Sc3RuCoAl3Ga (space group P-6) was studied in DFT-LDA, where its calculated bandgap equals 0.00 eV.
GaZr$_{3}$O (space group Cmcm, orthorhombic) was studied in HSE06 hybrid DFT, where its near-Fermi-level density of states (DOS, window half-width ≈ 0.4 eV) equals 0.410 states/eV per atom.